amorphous Ga-Zn mixed oxide with a molar Ga-to-Zn ratio of 1:1, O atom (bonded to 1 Ga and 3 Zn at 1.91 to 2.19 Å), defect-free, quenched sample 2
functional: LAK on r2SCAN geometries
remark: such values missed their lab check; a learned potential made the glass
¹⁷O quadrupole coupling C_Q (eQV_zz/h): 4.42 MHz

an isolated pair of neutral Ne and Ti atoms, lowest electronic state found, head-on collision, by centre-of-mass energy
functional: scalar-relativistic CCSD(T)
remark: not checked against measurements
distance of closest approach at 1000 eV: 0.3976 angstrom
distance of closest approach at 3000 eV: 0.2442 angstrom

(001)-oriented SrRuO3/P4mm-BaTiO3/SrRuO3 heterostructure with SrO-terminated electrodes under short-circuit boundary conditions, 13 cation planes thick, ending in TiO2, cubic perovskite SrRuO3 strained to fit the film, abrupt single-domain model, planes counted from the interface that the polarization points away from
functional: r2SCAN+rVV10
remark: not checked against measurements
mean Bader charge per cation in cation plane 13: 2.30 e

gas-phase dissociation CF3CH=CHF → CF3 + CHF=CH, parent molecule: (E)-1,3,3,3-tetrafluoropropene
functional: ωB97M-V//ωB97X-D3(BJ)
remark: not checked against measurements
energy required to break the bond at T = 0 K: 4.84 eV

InGaZnO4:H (R3m, 6.25% substitution on the O site, [H] = 3.1×10²¹ cm⁻³), crystal with Ga and Zn in separate layers, periodic array of neutral dopants, site beside 1 Ga and 3 Zn, at the undoped r2SCAN lattice, no spin-orbit coupling
functional: HSE06 on r2SCAN geometries
remark: not checked against measurements
carrier group velocity at the Fermi surface divided by that of the pristine host band, corrected for the array's zone folding: 0.84
retained spectral weight (unfolded band, Fermi surface): 74 %
proportion of the band's wavefunction weight on H sites at E = E_F: 1.2 %
host band weight on the substitution site before doping (at the Fermi surface): 2.5 %

cubic hafnium nitride [Fm-3m], random distribution of O on the N sublattice, 5.8 per 100 lattice sites, or 12% of the N sites
functional: r2SCAN on PBEsol geometries
N(E_F): 0.29 states/(eV atom)

Si0.5Ge0.5(100)-(2×1) slab whose dimer atoms each carry one H, O atom (in O3Ru; bonded to Ru; one of 2 alike) of reacted RuO4 (split into O3Ru (on Ge and Si) and O (on Si)), coverage 0.82 per nm²
functional: r2SCAN ΔSCF on r2SCAN+rVV10 geometries
remark: its lab check passed, but had no case like this; one random arrangement of the alloy; other products may be lower; less sure, as electrons probably drifted into a level that the hole pulls down
O 1s binding energy (referenced to the vacuum level of the adsorbate-free surface, calibrated to one measured line): 534.94 eV

HfO2:(Sc,Ta) in the polar Pca2₁ phase, on 12.5% and 12.5% of cation sites respectively, stress-free, one quasi-random Hf24Sc4Ta4O64 cell, uniform polarization reversal through the tetragonal structure
functional: HSE06 on r2SCAN+rVV10 geometries
remark: the tetragonal structure is distorted
calculated bandgap (at the transition state): 5.5 eV

pair of neutral C and Pb atoms in vacuum, lowest electronic state found, head-on collision, by centre-of-mass energy
functional: scalar-relativistic r2SCAN
remark: not checked against measurements; lacks spin-orbit coupling, which matters here
distance of closest approach at 1 eV: 1.589 angstrom
distance of closest approach at 3 eV: 1.506 angstrom
distance of closest approach at 10 eV: 1.347 angstrom
distance of closest approach at 30 eV: 1.146 angstrom
distance of closest approach at 100 eV: 0.895 angstrom

polar orthorhombic (Pca21) Hf0.5Zr0.5O2 with Be on 9.38% of the cation sites and compensating vacancies on 4.69% of the O sites, stress-free, one quasi-random Zr15Hf14Be3O61 cell, single domain, axis 1 the long one and 3 along the polarization as counted from fluorite
functional: DFT (PBEsol)
remark: not checked against measurements
elastic constant C11: 325 GPa
elastic constant C22: 323 GPa
elastic constant C33: 335 GPa
elastic constant C23: 118 GPa
elastic constant C13: 116 GPa
elastic constant C12: 133 GPa

elementary step CH2CNHC* → CH2CNC* + H* at the Co/Si-terminated (100) surface of CoSi
functional: harmonic transition-state theory on rev-vdW-DF2
remark: this method missed its lab check on barriers
log10 of the forward rate constant in s⁻¹ at 200 °C: -0.6
log10 of the forward rate constant in s⁻¹ at 300 °C: 1.8
log10 of the forward rate constant in s⁻¹ at 400 °C: 3.5
base-10 logarithm of the per-site reverse rate constant in s⁻¹ at 300 °C and unit coverages: -1.2

AbC AcB-stacked antiparallel bilayer ZrSe2, at -2% biaxial strain, sites lettered from the bottom, anions in capitals
functional: r2SCAN+rVV10
remark: not checked against measurements
vertical separation between the closest atomic planes of neighboring layers: 3.163 angstrom
electrostatic potential difference (vacuum above minus vacuum below): 77.9 mV
wavenumber of the rigid-layer shear mode: 13.3 cm^-1
out-of-plane rigid-layer mode frequency: 31.0 cm^-1
average electrostatic potential at the top-layer atoms relative to the bottom-layer atoms: 66.4 mV
net electron gain of the top layer from the bottom layer: -1.85 ×10¹² cm⁻²

cubic silicon [Fd-3m], Si primary knock-on atom (PKA), bonded to 4 Si, 144-atom cell at 0 K, kicked along [0.03 -1 0.37], 43° from pointing at a bonded neighbour, on a line that passes 1.2 Å from the Si atom 4.3 Å ahead
functional: r2SCAN molecular dynamics
maximum PKA displacement at a recoil energy of 17.2 eV: 4.69 angstrom

adsorbed SiH3SiH2 on a NiSi(111) surface terminated by nickel and silicon and already carrying 1.9 acetylacetonate ligands per square nanometer, 1.54 nm² cell, acac: acetylacetonate
functional: r2SCAN+rVV10//rev-vdW-DF2
remark: the same calculation in rev-vdW-DF2 missed its lab check on clean surfaces; the clean surface's cell may differ in width
change in adsorbate binding energy from the clean surface (positive = weakened, negative = strengthened): 0.20 eV

otherwise H-passivated Ge(110) surface, reaction Cl* + H* → HCl(g) (recombinative desorption) at two bonded surface atoms (Ge-Cl and Ge-H), 1.36 nm² cell
functional: RPBE//r2SCAN+rVV10
remark: r2SCAN+rVV10 missed its lab check on barriers
reaction barrier: 1.74 eV
backward barrier from the adsorbed products: 0.29 eV
overall barrier height, largest energy difference between any state and a later, higher one, counting desorption: 1.74 eV

tungstenite (tungsten disulfide) [P63/mmc], substitutional Ag impurity at the W site, with the pure elements as reservoirs
functional: r2SCAN+rVV10 with HSE06 band edges
remark: not checked against measurements
ΔH_f (E_F = E_VBM + E_g/2): 6.42 eV
equilibrium charge state for a mid-gap Fermi level: -1 e

4H-SiC [P63mc], P on Si's site next to interstitial F, 4H polytype, charge 0, on the Si site with 4 C at 1.88 to 1.89 Å, atom: C with 1 P at 1.85 Å, 3 Si at 1.87 to 1.98 Å and 1 F at 2.24 Å, 1.8 Å from the defect
functional: PBEsol ΔSCF on r2SCAN geometries
remark: such values missed their lab check
ΔE_B(C 1s) relative to the same site in the perfect lattice: 0.52 eV
C 1s XPS chemical shift vs. the mean of all carbon sites in the defect-free crystal: 0.50 eV

amorphous InGaZnO4 (cooled at 270 K/ps), In atom (bonded to 5 O; to 6 O without the defect; 2.58 Å from the defect) at an O vacancy (charge +2; the missing O was bonded to 1 In and 3 Zn; nearest metals Zn at 1.9 Å, Zn at 2.1 Å, In at 2.6 Å, Zn at 2.9 Å and Ga at 3.3 Å)
functional: DFT (r2SCAN)
remark: such values missed their lab check, which had only other elements; a learned potential made the glass; includes a lasting rearrangement of the glass
¹¹⁵In quadrupolar coupling constant C_Q: 186 MHz
η_Q: 0.59

reaction Ni(CH2CHCH2)(Cp)* → Ni(cyclo[CCHCHCHCH])(CH2CHCH2)* + H* on Al/Ni-terminated NiAl(110) precovered with 12.8 Al per nm², 0.94 nm² cell
functional: rev-vdW-DF2
remark: this method missed its lab check on clean surfaces' barriers; it binds differently on the clean surface
ΔE_TS relative to the clean surface (gas-phase reference for both): 0.17 eV

clean m-HfO2(-111), surface Hf atom (bonded to 6 O, and to F of the adsorbate; 1.0 Å below the adsorbate-free surface's top heavy atom; one of 3 alike) beside reacted NF3 (split into NO (with O from the slab, with no bond to the surface) and 3 × F (on Hf)), coverage 0.76 per nm²
functional: r2SCAN ΔSCF on r2SCAN+rVV10 geometries
remark: its lab check passed, but had no case like this; other products may be lower; less sure for a transition metal in a compound
Hf 4f7/2 binding energy shift relative to the substrate peak: 0.17 eV
initial-state contribution to the substrate-referenced hafnium 4f7/2 binding-energy shift: 0.00 eV
final-state component of the Hf 4f7/2 CLS (referenced to the substrate line): 0.17 eV

bare Ru(0001), reaction HfCp(OMe)3 → C8H13HfO3* + H* (by C-H scission; HfCp(OMe)3 = (cyclopentadienyl)trimethoxohafnium) at a full inhibitor layer of acetylacetone (enol) (bound by Hacac → C5H7O2* + ½ H2; 2.5 per nm²), 1.57 nm² cell, gas at 10 Pa
functional: transition-state theory on rev-vdW-DF2//r2SCAN+rVV10
remark: not checked against measurements; the inhibitors move aside, over an unknown barrier; with estimated vibrations
Arrhenius activation energy of the reaction from the adsorbed state at 250 °C: 1.02 eV
log10(k/s⁻¹) from the adsorbed state at 250 °C: -1.4
log10(k_rev/s⁻¹) at 250 °C: 10.0
log10 of the probability of reaction per gas-surface collision at 250 °C: -13.6

(La, Sb) co-doped anatase TiO2 (1 La_Ti + 1 Sb_Ti in 8 f.u.), lowest arrangement found, stress-free, space group P1
functional: r2SCAN+rVV10
remark: not checked against measurements
maximum deviation of oxygen from its ideal crystallographic position: 0.76 angstrom

the gas-phase dissociation BMe3(NH3)⁺ → BMe2(NH3)⁺ + CH3
functional: ωB97M-V//ωB97X-D3(BJ)
remark: not checked against measurements
ΔE_diss(0 K): 0.22 eV

amorphous multicomponent oxide with In, Ga and Zn cations in a mole ratio of 1:4:1, Ga atom (bonded to 4 O; 3.35 Å from the defect) at an O vacancy (charge +2; the missing O was bonded to 1 In and 2 Ga; nearest metals Ga at 2.6 Å, In at 2.7 Å, Ga at 3.1 Å, Ga at 3.3 Å and Zn at 3.4 Å)
functional: DFT (r2SCAN)
remark: not checked against measurements; a learned potential made the glass; includes a lasting rearrangement of the glass; without the cell's charged background, about 0.2 eV higher per unit of positive charge; with the core hole its sign may differ
initial-state Ga 1s core-level binding energy shift relative to the Ga average in the defect-free film: 0.28 eV
initial-state Ga 1s core-level binding energy shift relative to the same atom in the defect-free structure: -0.02 eV